Computed values

Within r2SCAN, gallium nitride in P6_3mc, hexagonal (wurtzite, equibiaxial tensile strain in the (0001) plane, out-of-plane stress relaxed) is found to have a mean in-plane Cauchy stress at a biaxial strain of 12% of 31.4 GPa, a mean in-plane Cauchy stress at a biaxial strain of 14% of 32.8 GPa, a mean in-plane Cauchy stress at a biaxial strain of 15% of 32.8 GPa, a mean in-plane Cauchy stress at a biaxial strain of 15.2% of 32.3 GPa and a mean in-plane Cauchy stress at a biaxial strain of 16% of 20.9 GPa.
Within RPBE, germanium in Fd-3m, cubic ((110) biaxial tension, equal in-plane strains, zero out-of-plane normal stress) is found to have a mean in-plane Cauchy stress at a biaxial strain of 0.8% of 1.03 GPa, a mean in-plane Cauchy stress at a biaxial strain of 2% of 2.43 GPa, a mean in-plane Cauchy stress at a biaxial strain of 4% of 4.44 GPa, a mean in-plane Cauchy stress at a biaxial strain of 6% of 5.99 GPa, a mean in-plane Cauchy stress at a biaxial strain of 8% of 7.18 GPa and a mean in-plane Cauchy stress at a biaxial strain of 10% of 8.12 GPa.
Within r2SCAN, cobalt disilicide in Fm-3m, cubic (fluorite structure, equibiaxial tensile strain in the (110) plane, relaxed along the plane normal) is found to have a mean in-plane Cauchy stress at a biaxial strain of 0.8% of 2.51 GPa, a mean in-plane Cauchy stress at a biaxial strain of 2% of 5.69 GPa and a mean in-plane Cauchy stress at a biaxial strain of 4% of 9.38 GPa.
Within r2SCAN, iridium in Fm-3m, cubic ((111) biaxial tension, equal in-plane strains, zero out-of-plane normal stress) (remark: past the first instability in r2SCAN) is found to have a mean in-plane Cauchy stress at a biaxial strain of 8% of 39.9 GPa, a mean in-plane Cauchy stress at a biaxial strain of 10% of 43.4 GPa, a mean in-plane Cauchy stress at a biaxial strain of 12% of 45.0 GPa, a mean in-plane Cauchy stress at a biaxial strain of 13% of 45.2 GPa, a mean in-plane Cauchy stress at a biaxial strain of 14% of 45.0 GPa and a mean in-plane Cauchy stress at a biaxial strain of 16% of 43.3 GPa.
Within PBEsol, aluminum nitride in P6_3mc, hexagonal (wurtzite, equibiaxial tensile strain in the (10-10) plane, out-of-plane stress relaxed) is found to have a mean in-plane Cauchy stress at a biaxial strain of 12% of 34.1 GPa, a mean in-plane Cauchy stress at a biaxial strain of 14% of 36.7 GPa, a mean in-plane Cauchy stress at a biaxial strain of 16% of 38.0 GPa and a mean in-plane Cauchy stress at a biaxial strain of 18% of 37.9 GPa.
Within PBEsol, titanium nitride in Fm-3m, cubic ((110) biaxial tension, equal in-plane strains, zero out-of-plane normal stress) (remark: past the first instability in r2SCAN) is found to have a mean in-plane Cauchy stress at a biaxial strain of 10% of 43.6 GPa, a mean in-plane Cauchy stress at a biaxial strain of 12% of 48.7 GPa, a mean in-plane Cauchy stress at a biaxial strain of 14% of 52.8 GPa, a mean in-plane Cauchy stress at a biaxial strain of 16% of 56.0 GPa, a mean in-plane Cauchy stress at a biaxial strain of 18% of 58.3 GPa and a mean in-plane Cauchy stress at a biaxial strain of 20% of 59.9 GPa.
Within RPBE, molybdenum disilicide in I4/mmm, tetragonal (C11b structure, equibiaxial tension in the (001) plane, out-of-plane stress relaxed) is found to have a mean in-plane Cauchy stress at a biaxial strain of 0.8% of 3.54 GPa, a mean in-plane Cauchy stress at a biaxial strain of 2% of 8.43 GPa, a mean in-plane Cauchy stress at a biaxial strain of 4% of 15.4 GPa, a mean in-plane Cauchy stress at a biaxial strain of 6% of 21.0 GPa, a mean in-plane Cauchy stress at a biaxial strain of 8% of 25.3 GPa and a mean in-plane Cauchy stress at a biaxial strain of 10% of 28.4 GPa.
ruthenium aluminide in Pm-3m, cubic ((110) biaxial tension, equal in-plane strains, zero out-of-plane normal stress) was studied in r2SCAN (remark: run without spin, though a magnetic state lies lower at the highest stress; past the first instability in r2SCAN), where its mean in-plane Cauchy stress at a biaxial strain of 8% equals 22.2 GPa, its mean in-plane Cauchy stress at a biaxial strain of 10% equals 24.0 GPa, its mean in-plane Cauchy stress at a biaxial strain of 11.1% equals 24.2 GPa, its mean in-plane Cauchy stress at a biaxial strain of 12% equals 24.1 GPa, its mean in-plane Cauchy stress at a biaxial strain of 13% equals 23.5 GPa and its mean in-plane Cauchy stress at a biaxial strain of 14% equals 21.9 GPa.
gallium arsenide in F-43m, cubic ((110) biaxial tension, equal in-plane strains, zero out-of-plane normal stress) was studied in RPBE, where its mean in-plane Cauchy stress at a biaxial strain of 0.8% equals 0.99 GPa, its mean in-plane Cauchy stress at a biaxial strain of 2% equals 2.36 GPa, its mean in-plane Cauchy stress at a biaxial strain of 4% equals 4.39 GPa, its mean in-plane Cauchy stress at a biaxial strain of 6% equals 6.05 GPa, its mean in-plane Cauchy stress at a biaxial strain of 8% equals 7.32 GPa and its mean in-plane Cauchy stress at a biaxial strain of 10% equals 8.27 GPa.
indium phosphide in F-43m, cubic ((111) biaxial tension, equal in-plane strains, zero out-of-plane normal stress) was studied in RPBE, where its mean in-plane Cauchy stress at a biaxial strain of 0.8% equals 0.93 GPa, its mean in-plane Cauchy stress at a biaxial strain of 2% equals 2.23 GPa, its mean in-plane Cauchy stress at a biaxial strain of 4% equals 4.11 GPa, its mean in-plane Cauchy stress at a biaxial strain of 6% equals 5.64 GPa, its mean in-plane Cauchy stress at a biaxial strain of 8% equals 6.84 GPa and its mean in-plane Cauchy stress at a biaxial strain of 10% equals 7.75 GPa.
TaN in P-6m2 (WC-type structure, in biaxial tension in (11-20), equal strains in the plane, free along its normal) was studied in PBEsol, where its mean in-plane Cauchy stress at a biaxial strain of 0.8% equals 6.36 GPa, its mean in-plane Cauchy stress at a biaxial strain of 2% equals 15.3 GPa, its mean in-plane Cauchy stress at a biaxial strain of 4% equals 28.5 GPa, its mean in-plane Cauchy stress at a biaxial strain of 6% equals 39.2 GPa, its mean in-plane Cauchy stress at a biaxial strain of 8% equals 47.1 GPa and its mean in-plane Cauchy stress at a biaxial strain of 10% equals 52.3 GPa.
nickel monosilicide in Pnma, orthorhombic (MnP structure with b < a < c, under (001) biaxial tension, equal in-plane strains, zero out-of-plane normal stress) was studied in r2SCAN (remark: not well converged with the k-mesh, so an early peak may not be real), where its mean in-plane Cauchy stress at a biaxial strain of 10% equals 16.0 GPa, its mean in-plane Cauchy stress at a biaxial strain of 11.2% equals 16.2 GPa, its mean in-plane Cauchy stress at a biaxial strain of 11.7% equals 16.2 GPa, its mean in-plane Cauchy stress at a biaxial strain of 12% equals 16.2 GPa, its mean in-plane Cauchy stress at a biaxial strain of 12.5% equals 15.7 GPa and its mean in-plane Cauchy stress at a biaxial strain of 13% equals 14.5 GPa.
silicon in Fd-3m, cubic ((110) biaxial tension, equal in-plane strains, zero out-of-plane normal stress) was studied in RPBE, where its mean in-plane Cauchy stress at a biaxial strain of 0.8% equals 1.55 GPa, its mean in-plane Cauchy stress at a biaxial strain of 2% equals 3.74 GPa, its mean in-plane Cauchy stress at a biaxial strain of 4% equals 7.02 GPa, its mean in-plane Cauchy stress at a biaxial strain of 6% equals 9.78 GPa, its mean in-plane Cauchy stress at a biaxial strain of 8% equals 12.0 GPa and its mean in-plane Cauchy stress at a biaxial strain of 10% equals 13.7 GPa.
Within RPBE, Al2O3 in R-3c (corundum-type structure, in biaxial tension in (10-10), equal strains in the plane, free along its normal) (remark: past the peak, where the crystal may have given way; past the first instability in r2SCAN) is found to have a mean in-plane Cauchy stress at a biaxial strain of 9.2% of 25.0 GPa.
tungsten in Im-3m, cubic ((111) biaxial tension, equal in-plane strains, zero out-of-plane normal stress) was studied in RPBE (remark: past the first instability in r2SCAN), where its mean in-plane Cauchy stress at a biaxial strain of 12% equals 41.7 GPa, its mean in-plane Cauchy stress at a biaxial strain of 14% equals 44.4 GPa, its mean in-plane Cauchy stress at a biaxial strain of 16% equals 46.2 GPa, its mean in-plane Cauchy stress at a biaxial strain of 18% equals 47.1 GPa, its mean in-plane Cauchy stress at a biaxial strain of 20% equals 47.2 GPa and its mean in-plane Cauchy stress at a biaxial strain of 22% equals 46.6 GPa.
hafnium oxide in P2_1/c, monoclinic (monoclinic baddeleyite, a < b < c, β = 100°, under (010) biaxial tension with equal in-plane strains and zero out-of-plane normal stress) was studied in PBEsol, where its mean in-plane Cauchy stress at a biaxial strain of 0.8% equals 2.17 GPa, its mean in-plane Cauchy stress at a biaxial strain of 2% equals 5.78 GPa, its mean in-plane Cauchy stress at a biaxial strain of 3% equals 8.96 GPa and its mean in-plane Cauchy stress at a biaxial strain of 4% equals 12.0 GPa.